Computed values

At the HSE06 level, the Mg–vacancy complex (Mg_B–V_N) in boron nitride (BN) (space group F-43m) (charge +1, spin 1/2, about C3v symmetry, nucleus: B with 4 N at 1.55 to 1.57 Å, 2.58 Å from the atom with the most spin, mean of 3 alike) (remark: in a test radical the isotropic part was over 25% off the all-electron value) shows a smallest-magnitude principal value of the ¹¹B hyperfine tensor of 2.52 MHz, an intermediate-magnitude principal value of the ¹¹B hyperfine tensor of 2.61 MHz, a boron-11 HFC principal value (largest in magnitude) of 4.77 MHz and a core polarisation term of the ¹¹B isotropic HFCC of -0.16 MHz.